Calculations on Co₂PdNiGe₈ (space group C2) with PET-OMat-S (machine-learned potential) yield a B0 of 116 GPa.
Calculations on Zn₆Cd₂SeTe₇ (space group Pmm2) with Stillinger-Weber (force field) yield a B0 of 59 GPa.
With SevenNet-l3i5 (machine-learned potential), we obtain for RhSbO4 (space group P21/c) a B0 of 205 GPa.
With HSE06, we obtain for Ag₂Al₂TeSe₃ (space group Fmm2) a B0 of 53 GPa.
Calculations on Ca₄Pt₂Pd (space group R3̄m) with PBEsol yield a B0 of 58 GPa.
With PBEsol, we obtain for Ti2Nb2In (space group C2/m) a B0 of 129 GPa.
With PBEsol, we obtain for Fe₂PdNi (space group I4/mmm) a B0 of 204 GPa.
With MACE-MPA-0 (machine-learned potential), we obtain for Y₃Rh₂Au₃ (space group P6̄2m) a B0 of 96 GPa.
With PET-OMat-S (machine-learned potential), we obtain for HfTi₂Te₃ (space group P6̄2c) a B0 of 92 GPa.
With MACE-MPA-0 (machine-learned potential), we obtain for AlIn₂N₂P (space group Imm2) a B0 of 101 GPa.
Calculations on Sr₃CaS₂Cl₄ (space group Pm) with HSE06+D3(BJ) yield a B0 of 28 GPa.
With PBEsol, we obtain for Ba₂AgSi (space group R3m) a B0 of 15 GPa.
With PBEsol, we obtain for Ba₃SrSe₃Te (space group Pmmm) a B0 of 39 GPa.
Calculations on CsRb3Ag2PAs (space group Pm) with MACE-MPA-0 (machine-learned potential) yield a B0 of 19 GPa.
Calculations on Sc3FeGa3Sn2 (space group P-62m) with PBEsol yield a B0 of 86 GPa.
Calculations on PdPt3Se8 (space group R-3) with PBEsol (remark: doubtful: differences from other cells or methods may come from unequal k-meshes, smearings or other settings) yield a B0 of 123 GPa.
With PET-OMat-S (machine-learned potential), we obtain for Hf₂IrAl₃ (space group P6₃/mmc) a B0 of 147 GPa.
With PBEsol, we obtain for Ca₃Pd₂Ag (space group P4/mmm) a B0 of 55 GPa.
Calculations on CsRbBr2F2 (space group Cmcm) with PBEsol yield a B0 of 20 GPa.
Calculations on Ba₂SiSe₃S (space group P2₁) with MACE-MPA-0 (machine-learned potential) yield a B0 of 27 GPa.
Calculations on Ra₂SH₂ (space group I4/mmm) with r2SCAN yield a B0 of 36 GPa.
Calculations on SrMn₂SiGe (space group Cmcm) with SevenNet-l3i5 (machine-learned potential) (remark: doubtful: it relaxed to a cell whose proportions differ from the given one's by over 8%) yield a B0 of 60 GPa.
With r2SCAN, we obtain for Sc₆Co₃As₂P (space group C2) a B0 of 112 GPa.
Calculations on ZnCdHgS₃ (space group Cc) with Stillinger-Weber (force field) yield a B0 of 68 GPa.
Calculations on InAl₄AsSb₄ (space group R3m) with SevenNet-l3i5 (machine-learned potential) yield a B0 of 47 GPa.
Calculations on Fe₆Ga₂B (space group P6̄2m) with PET-OMat-S (machine-learned potential) yield a B0 of 136 GPa.
With rVV10, we obtain for Mg₂Ga₂S₂Se₃ (space group P3̄m1) a B0 of 41 GPa.
Calculations on Sn₂TiS₄TeSe (space group Cm) with r2SCAN+D3(BJ) yield a B0 of 31 GPa.
With PBEsol, we obtain for FePt5 (space group P-62m) a B0 of 264 GPa.
With PBEsol, we obtain for Zr₂NiPt (space group Pmc2₁) a B0 of 164 GPa.
Calculations on Ca2MgRh3 (space group P63/mmc) with MACE-MPA-0 (machine-learned potential) yield a B0 of 84 GPa.
With SevenNet-l3i5 (machine-learned potential), we obtain for Al2Si2S5O (space group Cm) a B0 of 66 GPa.